Lu2ZnO4 (C2/m) / r²SCAN / electronic permittivity: 3.88 / ionic permittivity: 10.6 / refractive index: 1.97 / birefringence: 0.063 / reflectance below the gap: 0.107 / electronic polarisability: 10.9 Å³ per formula unit
VMnLa$_{2}$S$_{6}$ (#14) / HSE / electronic permittivity: 10.5 / refractive index: 3.24 / birefringence: 0.550 / reflectance below the gap: 0.279 / electronic polarisability: 38.2 Å³ per formula unit
SrLiB$_{3}$S$_{6}$ (#9) / HSE / electronic permittivity: 3.95 / refractive index: 1.99 / birefringence: 0.353 / reflectance below the gap: 0.109 / electronic polarisability: 27.5 Å³ per formula unit
β-silver(I) iodide / r²SCAN and r²SCAN+rVV10 / electronic permittivity: 4.67 / ionic permittivity: 1.55 / refractive index: 2.16 / birefringence: 0.016 / reflectance below the gap: 0.135 / electronic polarisability: 9.09 Å³ per formula unit [measured: electronic permittivity = 4.2 (β (wurtzite)), refractive index = 2.21 (iodargyrite, at 589 nm), size of the birefringence = 0.01 (iodyrite, single crystal, at 589 nm)]
cryolite-type sodium hexafluorogallate / r²SCAN / electronic permittivity: 1.92 / ionic permittivity: 5.15 / refractive index: 1.39 / birefringence: 0.003 / reflectance below the gap: 0.026 / electronic polarisability: 6.77 Å³ per formula unit
Tl3TiF6 (Immm) / r²SCAN+U and HSE06 (remark: has imaginary modes) / electronic permittivity: 2.92 / refractive index: 1.71 / birefringence: 0.066 / reflectance below the gap: 0.068 / electronic polarisability: 18.3 Å³ per formula unit / highest polar longitudinal frequency: 559 cm-1
copper(II) metavanadate (#15) / r²SCAN and HSE06 / electronic permittivity: 4.21 / ionic permittivity: 4.91 / refractive index: 2.05 / birefringence: 0.102 / reflectance below the gap: 0.119 / electronic polarisability: 14.5 Å³ per formula unit
Cd$_{2}$TeSe (#156) / HSE / electronic permittivity: 6.53 / refractive index: 2.55 / birefringence: 0.028 / reflectance below the gap: 0.191 / electronic polarisability: 19.5 Å³ per formula unit